An O atom (bonded to 3 In and 1 Zn; 3.10 Å from the defect) at interstitial H (charge -1; as a hydroxyl; nearest metals Ga at 2.7 Å, In at 2.8 Å, In at 2.8 Å, Zn at 2.9 Å and In at 2.9 Å) in amorphous InGaZnO4 was studied in LAK on r2SCAN geometries (remark: such values missed their lab check; a learned potential made the glass; it may ionize in a larger cell; metals trap two of the electrons, and in HSE06 such forms are almost never as stable as charge +1), where its quadrupole coupling C_Q of ¹⁷O equals -2.40 MHz.